Computed values

When the intermediate in the aqueous cleavage of the P-O bond of PH(O)(OCH2CH3)-OCH2CH3 by OH⁻ (3 further explicit waters, etchant at 1 mol/L, associative path; at this point: adduct) is calculated with ωB97M-V/SMD//B3LYP-D4, the P-O Wiberg bond order (bond to the leaving group) is 0.48, the intrinsic atomic orbital charge on the central P is 1.91 e and the intrinsic atomic orbital charge on the leaving O is -0.73 e.